First-principles data

| compound | system | functional | remark | shortest bond from adsorbate Mg to surface Rh [Å] |
|---|---|---|---|---|
| MgCp2 adsorbed on bare Rh(111) | non-dissociative adsorption, θ = 1.01 nm⁻² | rev-vdW-DF2 | partly dissociated, with a bond stretched by over 18%; at best metastable, as a reacted form is lower in r2SCAN+rVV10 | 2.62 |